{"compound": "PbBiO2F", "space_group": "P4/nmm", "method": "optB86b-vdW", "volume [Å³ per atom]": 16}